According to PBEsol, Cd5HgSTe5 in P3m1, no. 156 (remark: doubtful) has a mean lattice thermal conductivity at 300 K of 1.739 W/(m K), a lattice thermal conductivity across the c axis at 300 K of 1.910 W/(m K) and a mean lattice thermal conductivity at 300 K with a single isotope of each element of 1.752 W/(m K).
At the LDA level, Cs2Pb2I3Cl2Br in Amm2, no. 38 shows a calculated band gap of 1.56 eV.
According to r²SCAN, Ni3Ga in Pm-3m has a volume of 11.1 Å³/atom.
At the WC level, LiVCoAl in F-43m, no. 216 (remark: doubtful: the gap is so narrow that the bands may be inverted) shows a hole mass (harmonic mean over directions) of 0.370 m_e.
According to mBEEF, YMn2Si2 in I4/mmm, no. 139 (remark: doubtful) has a volume of 15.6 Å³/atom.
According to LDA, Ti2SiSn in I-4m2, no. 119 has a volume of 16.1 Å³/atom.
At the r²SCAN level, Cd3ZnSe2Te2 in R3m, no. 160 shows a hole mass (harmonic mean over directions) of 0.269 m_e.
According to r²SCAN, Si5CGe4 in I-4m2 has a lowest optical phonon at the zone centre (negative if imaginary) of 84.83 cm⁻¹.